Calculated properties

HSE06 predicts that interstitial W in BiSbTe3 (P2/m) (an ordered alloy) has a distance from the W atom to its nearest neighbour, Te (charge +3) of 2.79 Å, a distance from the W atom to its nearest neighbour, Sb (charge +2) of 2.74 Å and a distance from the W atom to its nearest neighbour, Te (charge 0) of 2.44 Å.